First-principles data

According to r2SCAN, an In atom (neighbours O at 2.03, 2.14, 2.18 and 2.25 Å; nearest metal Zn at 2.96 Å; 1.88 Å from the defect) with the most spin in its sphere at an O vacancy (charge +1; the missing O was bonded to 2 In and 2 Zn; nearest metals In at 1.9 Å, In at 2.2 Å, Zn at 2.4 Å, Zn at 3.1 Å and Zn at 3.6 Å) in InGaZnO₄ in a low-density amorphous state at 5.53 g/cm³ (remark: a learned potential made the glass; this form is never the stable one in HSE06) has a s-projected atomic spin population (PAW sphere) of 0.084 electrons, an on-site p spin magnetisation within the PAW radius of 0.066 electrons and a d-orbital spin population in the atom's PAW sphere of 0.007 electrons.